First-principles data

| formula | symmetry | system | method | calculated E_g [eV] |
|---|---|---|---|---|
| Ga5As4Sb | R3m | +2.4% uniaxial strain along [0001] | PBE0 | 0.92 |
| InTaO4 | P-4m2 | - | GW (G₀W₀@PBE) | 4.11 |